Simulation summary

According to r2SCAN ΔSCF on r2SCAN+rVV10 geometries, an O atom (in a molecule with no bond to the surface; bonded to C and Si; accepting an H bond from O; one of 2 alike) of intact adsorbed SiPh(OMe)3 on amorphous SiO2 with 4.1 OH per nm² (coverage 0.69 per nm²) (remark: its lab check passed, but had no case like this; one small patch, and a learned potential made the glass; the surface is metastable, as it has a lower form) has an O 1s core ionization energy (relative to the vacuum level of the surface with no adsorbate, calibrated using one experimental peak) of 538.22 eV, an O 1s binding energy shift relative to the substrate peak of 0.02 eV, an initial-state contribution to the substrate-referenced oxygen 1s binding-energy shift of 0.04 eV and a relaxation contribution to the O 1s chemical shift with respect to the substrate peak of -0.02 eV.